Calculated properties

Compound & Case & Functional & Remark & Result \\
\hline
amorphous HfO2 with 6.7 F per nm² & (cyclopentadienyl)tris(dimethylamido)hafnium adsorbed, 1.19 nm² cell & rev-vdW-DF2//r2SCAN+rVV10 & not checked against measurements; one patch of a glass that a learned potential made; the slab has a lower form & molecular adsorption energy (negative if bound) -1.76 eV \\
clean TiN(100) surface & reaction [C3H5O]* + Ru(tmm)(CO)3 → [C3H5O]Ru(tmm)(CO)2* + CO (Ru(tmm)(CO)3 = tricarbonyl(trimethylenemethane)ruthenium) at a full inhibitor layer of acetone (bound by acetone → C3H5O* + ½ H2; 3.4 per nm²), less one molecule per cell,, 1.78 nm² periodic slab model & r2SCAN+rVV10 & - & Bader charge of the reacting O atom at the transition state -1.25 e; Bader charge of the reacting Ru atom at the transition state 0.83 e; Bader charge of the reacting C atom at the transition state 0.86 e \\